Calculated properties

PBEsol predicts that InVO4 in Cmmm has a calculated band gap E_g of 0.6 eV.

HSE06@PBE predicts that Li2TaNbO6 in R-3 (+1.5% shear strain between [11-20] and [1-100]) has a calculated band gap E_g of 4.7 eV.

revPBE gives SC16 gallium arsenide in Pa-3, cubic a calculated band gap E_g of 0.0 eV. Experiment gives GaAs (zincblende, F-43m) a band gap of 1.43 eV.

PBEsol predicts that Mo2WN3 in P-6m2, hexagonal has a calculated band gap E_g of 0.0 eV.

GW (G0W0@PBE) gives Hf3SiO8 in C2/m, monoclinic a calculated band gap E_g of 4.3 eV.

HSE06@PBE predicts that Ga3Rb in I-4m2, tetragonal (remark: doubtful: the step to a band edge, which was taken from another method's bands, may not hold here) has a calculated band gap E_g of 0.4 eV.

revPBE gives monoclinic aluminum niobate in C2/m, monoclinic (+1.2% uniaxial strain parallel to [100]) a calculated band gap E_g of 3.5 eV.

HSE06@PBE gives MoSTe in R3m (+1% uniaxial strain along [1-100]) a calculated band gap E_g of 0.9 eV.